First-principles data

At the PET-MAD-S 1.6 (machine-learned potential) level, AlAsBiGa (#25) shows a formation energy from the elements of -0.21 eV/atom. At the AM05 level, rock-salt CV (#225) shows a formation energy from the elements of -0.54 eV/atom. Measurements on it find a formation enthalpy of -105.1 kJ/mol, or -0.5446 eV/atom (B1, 298 K). According to r2SCAN meta-GGA, ZrTa2C3 (P-3m1) has a formation energy from the elements of -0.87 eV/atom. According to GGA-PBE, YInGa2O6 (R3) (remark: doubtful: it includes the strain energy of another functional's geometry) has a formation energy from the elements of -2.13 eV/atom. According to GGA-PBE, HgPbSeTe (#156) has a formation energy from the elements of -0.25 eV/atom. According to r2SCAN meta-GGA, Al₂As₅In₄Sb (#1) has a formation energy from the elements of -0.39 eV/atom. At the GGA-PBEsol level, PtSi₂Ti (#47) shows a formation energy from the elements of -0.66 eV/atom. At the GGA-PBEsol level, monoclinic HfO₂ (#14) (remark: doubtful: it includes the strain energy of another functional's geometry) shows a formation energy from the elements of -3.67 eV/atom. In experiments on it, the formation enthalpy is -3.9547 eV/atom (monoclinic, 298 K).